{"formula": "NiCs2F4", "sg": "I4/mmm", "xc": "HSEsol", "net magnetic moment μ [μ_B/atom]": 0.00}